Calculated properties

Calculations on WHfCSi (No. 160) with MACE-MPA-0 (machine-learned potential) yield an elastic stiffness coefficient c$_{44}$ of 48.47 GPa, a Poisson's ratio ν$_{H}$ in the Hill approximation of 0.306, a polycrystalline longitudinal sound velocity of 4.320 km s⁻¹, a transverse elastic wave velocity in the polycrystal of 2.284 km s⁻¹ and a θ$_{D}$ from elastic constants of 315.1 K.